Within ωB97M-V/SMD//B3LYP-D4, Si–N bond cleavage in the silicon nitride cluster model Si(NH<sub>2</sub>)<sub>3</sub>-NHSiH<sub>3</sub> by HF with acetic acid in aqueous solution (3 additional explicit water molecules, 1 M preassociated etchant, associative pathway) (remark: this method missed its lab check; probably overstates the barrier, as another protonated group would leave first; ωB97M-V's Si-N barriers are far below those from measured etch rates) is found to have a Gibbs free energy of activation ΔG‡ at 25 °C for the greatest climb from the reactants or any previously reached minimum of 29.9 kJ mol⁻¹ and a log10(k<sub>Eyring</sub>/s⁻¹) per bond at 25 °C with 1 mol/L pre-associated etchant of 7.6.
Within LAK on r2SCAN geometries, heavily doped InGaZnO<sub>4</sub> (R3m) in which 3.1×10²¹ fluorine atoms per cm³ replace 6.25% of the oxygen atoms (crystal with Ga and Zn in separate layers, periodic array of neutral dopants, site beside 1 Ga and 3 Zn, at the undoped r2SCAN lattice, site symmetry 3m, no spin-orbit coupling) (remark: the same calculation in HSE06 missed its lab check; another form is close in energy, and other methods may prefer it) is found to have an E<sub>F</sub> − E<sub>V</sub> of 4.022 eV, an absorption-edge blueshift of 2.049 eV, an electron optical effective mass of 0.646 m_0 and an unscreened plasma frequency of 2.56 eV.
Within transition-state theory on rev-vdW-DF2//r2SCAN+rVV10, the reaction Hf(NEtMe)4 → C12H31HfN4* + H* (by C-H scission; Hf(NEtMe)4 = tetrakis(ethylmethylamido)hafnium) at a full inhibitor layer of 3-hexyne (bound by hexyne → C6H9* + ½ H2; 3.2 per nm²), less one molecule per cell, on bare Ru(0001) (1.57 nm² cell, gas at 10 Pa) (remark: not checked against measurements; an unconfirmed saddle; with estimated vibrations) is found to have an Arrhenius activation energy at 250 °C, relative to the adsorbed state of 0.80 eV, a log10 of the forward rate constant from the adsorbed state (s⁻¹) at 250 °C of 2.0 and a log10 of the reactive sticking probability at 250 °C of -13.5.
antipolar orthorhombic (Pbca) ZrO2 with La on 12.5% of the cation sites and compensating vacancies on 3.12% of the O sites, with the dopants filling adjacent cation planes in turn, normal to the polar phase's a axis (stress-free, Zr28La4O62 cell) was studied in DFT (LDA) (remark: not checked against measurements), where its shortest pseudocubic lattice parameter equals 5.053 angstrom, its intermediate pseudocubic lattice parameter equals 5.108 angstrom and its maximum pseudocubic lattice parameter equals 5.267 angstrom.